First-principles data

compound  space group  system  functional  result
FeVSb  No. 194  -  HSE06 hybrid DFT  average DOS within approximately ±0.2 eV of the Fermi level 0.314 states/eV per atom
Al3Cu2Ir  No. 65  -  DFT-LDA  average DOS within approximately ±0.2 eV of the Fermi level 0.243 states/eV per atom
Ga2Au2CaSr  No. 164  uniaxial strain ε = +0.75% along [1-100]  HISS  average DOS within approximately ±0.2 eV of the Fermi level 0.416 states/eV per atom; E_strain 0.266 meV per atom; stress along the uniaxial loading direction (positive for tension) 0.665 GPa
WNbS3Te  No. 156  -  HSE06+D3(BJ)  average DOS within approximately ±0.2 eV of the Fermi level 0.358 states/eV per atom; G_Hill 44.82 GPa; Young's modulus (Voigt–Reuss–Hill average) 111.1 GPa; C11 220.4 GPa; C12 49.30 GPa; C13 13.72 GPa
NbInO2  R-3m  on the lattice of VInO2  HSE06 hybrid DFT  average DOS within approximately ±0.2 eV of the Fermi level 0.327 states/eV per atom; mean Fermi velocity ⟨v_F⟩ 3.489 10⁵ m/s
CaIrRuSi2  I-4m2  -  GGA-PBEsol  average DOS within approximately ±0.2 eV of the Fermi level 0.498 states/eV per atom; G_Hill 81.51 GPa; Young's modulus (Voigt–Reuss–Hill average) 205.3 GPa; C11 265.6 GPa; C12 108.9 GPa; C13 87.29 GPa
AgAl3Ba2  No. 166  -  HSE06 hybrid DFT  average DOS within approximately ±0.2 eV of the Fermi level 0.455 states/eV per atom
AlMo2Ti  No. 216  -  r2SCAN meta-GGA  average DOS within approximately ±0.2 eV of the Fermi level 1.029 states/eV per atom; mean Fermi velocity ⟨v_F⟩ 2.547 10⁵ m/s; direction-averaged Drude plasma frequency 3.676 eV; orientationally averaged ρλ figure of merit 12.39 10⁻¹⁶ Ω m²
GaIrGe  No. 216  with the lattice vectors of CoGaGe  PBEsol+SOC  average DOS within approximately ±0.2 eV of the Fermi level 0.484 states/eV per atom; mean Fermi velocity ⟨v_F⟩ 7.788 10⁵ m/s
ZnPdLaGe2  No. 119  -  r2SCAN+SOC  average DOS within approximately ±0.2 eV of the Fermi level 0.243 states/eV per atom
AgGaTe2 (silver gallium ditelluride)  No. 160  with the lattice vectors of AgInTe2  r2SCAN meta-GGA  average DOS within approximately ±0.2 eV of the Fermi level 0.220 states/eV per atom; mean Fermi velocity ⟨v_F⟩ 2.965 10⁵ m/s
PtFrF6  No. 166  -  GGA-PBEsol  average DOS within approximately ±0.2 eV of the Fermi level 1.643 states/eV per atom; G_Hill 3.49 GPa; Young's modulus (Voigt–Reuss–Hill average) 9.38 GPa; C11 15.64 GPa; C12 6.85 GPa; C13 7.27 GPa
Cu5Sc  No. 216  -  GGA-PBEsol  average DOS within approximately ±0.2 eV of the Fermi level 0.600 states/eV per atom; G_Hill 48.21 GPa; Young's modulus (Voigt–Reuss–Hill average) 129.7 GPa; C11 197.9 GPa; C12 110.5 GPa; C44 51.44 GPa
Hf3Si2  P4/mbm  +0.5% biaxial strain in the (001) plane  GGA-PBEsol  average DOS within approximately ±0.2 eV of the Fermi level 0.701 states/eV per atom; E_strain 0.646 meV per atom; mean biaxial stress (tension positive) 1.174 GPa
Mo5Nb2Ta  No. 139  biaxially strained by -1% in the (001) plane  r2SCAN+SOC  average DOS within approximately ±0.2 eV of the Fermi level 0.511 states/eV per atom; E_strain 4.714 meV per atom; mean biaxial stress (tension positive) -4.712 GPa
HfRuIrTl  F-43m  on the lattice of HfRuIrAl  DFT-LDA  average DOS within approximately ±0.2 eV of the Fermi level 0.123 states/eV per atom
LiInTe2  R-3m  on the lattice of LiLuTe2  GGA-PBEsol  average DOS within approximately ±0.2 eV of the Fermi level 0.309 states/eV per atom; mean Fermi velocity ⟨v_F⟩ 3.456 10⁵ m/s
HgAt  No. 216  -  LAK  average DOS within approximately ±0.2 eV of the Fermi level 0.739 states/eV per atom; mean Fermi velocity ⟨v_F⟩ 4.213 10⁵ m/s
InAg2PdCo  No. 156  (0001) biaxial strain, ε_∥ = +2.4%, ε_⊥ = 0  GGA-PBEsol  average DOS within approximately ±0.2 eV of the Fermi level 1.081 states/eV per atom; spin polarisation of the electronic states near the Fermi level -64.87 %; highest spin moment of any atom 1.900 μ_B; E_strain 15.16 meV per atom; mean biaxial stress (tension positive) 5.433 GPa
Ni2Co2Ru  No. 166  biaxially strained by -0.8% in the (0001) plane  SCAN+rVV10  average DOS within approximately ±0.2 eV of the Fermi level 1.036 states/eV per atom; spin polarisation of the electronic states near the Fermi level -38.39 %; highest spin moment of any atom 1.909 μ_B
FeCr3Mo2  No. 166  at p = 4 GPa  GGA-PBEsol  average DOS within approximately ±0.2 eV of the Fermi level 1.434 states/eV per atom
Sb3Se2  R-3m  -  r2SCAN meta-GGA  average DOS within approximately ±0.2 eV of the Fermi level 0.580 states/eV per atom
VGe  No. 198  -  BEEF-vdW  average DOS within approximately ±0.2 eV of the Fermi level 0.572 states/eV per atom
PdIrV  No. 194  with the lattice vectors of VIrCo  mBEEF  average DOS within approximately ±0.2 eV of the Fermi level 0.828 states/eV per atom
Al2CuRu  No. 8  -  HSE06 hybrid DFT  average DOS within approximately ±0.2 eV of the Fermi level 0.128 states/eV per atom
LaFe2Ge2  I4/mmm  +1.6% uniaxial strain along [100], other dimensions held  r2SCAN meta-GGA  average DOS within approximately ±0.2 eV of the Fermi level 0.667 states/eV per atom; E_strain 2.952 meV per atom; stress along the uniaxial loading direction (positive for tension) 3.464 GPa
W3TaCN3  No. 25  -  r2SCAN meta-GGA  average DOS within approximately ±0.2 eV of the Fermi level 0.367 states/eV per atom
CsCl-type CuPd  -  -  HISS  average DOS within approximately ±0.2 eV of the Fermi level 0.164 states/eV per atom; mean Fermi velocity ⟨v_F⟩ 12.30 10⁵ m/s
ZnNb2C  No. 194  -  SCAN+rVV10  average DOS within approximately ±0.2 eV of the Fermi level 0.334 states/eV per atom
SnAgNi2  No. 63  -  r2SCAN meta-GGA  average DOS within approximately ±0.2 eV of the Fermi level 0.526 states/eV per atom
AgMgBa  No. 139  -  HSEsol  average DOS within approximately ±0.2 eV of the Fermi level 0.581 states/eV per atom
ScNiSi  P-62m  -  optPBE-vdW  average DOS within approximately ±0.2 eV of the Fermi level 0.387 states/eV per atom